We ran DD-PBE0 on HSE06 geometries on a defect pair of F in an interstitial position and Ga-site In in wurtzite gallium nitride [P6$_{3}$mc] (charge 0, spin 1/2, about C1 symmetry, nucleus: Ga with 4 N at 1.93 to 1.95 Å, 4.54 Å from the atom with the most spin) (remark: this charge is never the stable one; the isotropic part lacks core polarization) and found that its isotropic ⁶⁹Ga hyperfine coupling a is 17.2 MHz and its axial ⁶⁹Ga hyperfine coupling b (A∥ = a + 2b) is 3.33 MHz.